1. Al4NbZr (F-43m), neutral aluminum vacancy (V_{Al}), 24-atom cell, μ_i = μ_i(pure element): r2SCAN-L defect formation energy 0.87 eV
2. AlPd3 (I4/mcm), neutral interstitial carbon (C_{i}), supercell of 32 atoms, under aluminum-rich conditions: PET-MAD-S 1.6 (machine-learned potential) defect formation energy 1.44 eV